Calculated properties

CaCu3O4 [Cmmm] | r2SCAN meta-GGA | calculated largest gap near EF 0.420 eV | calculated energy gap between occupied and unoccupied states 0.420 eV
La3VAlS7 [P63], neutral La vacancy, 24-atom cell | PBE0 (remark: not the ground state) | calculated largest gap near EF 1.631 eV | calculated energy gap between occupied and unoccupied states 1.631 eV | total spin magnetic moment of the cell 3 μ_B | maximum spin magnetic moment on a single atom 1.758 μ_B
monoclinic InGaAlP3 [P21], In-site Hg (Hg(In)), 1 in every 8 substituted | r2SCAN+rVV10+SOC | calculated largest gap near EF 1.635 eV | calculated energy gap between occupied and unoccupied states 0.000 eV
monoclinic Sb3O4Cl [P2/c], neutral Sb vacancy defect (Vac(Sb)) (3-fold site), 32-atom host supercell | HSE06 hybrid DFT | calculated largest gap near EF 1.632 eV | calculated energy gap between occupied and unoccupied states 1.222 eV | total spin magnetic moment of the cell 1 μ_B | maximum spin magnetic moment on a single atom 0.153 μ_B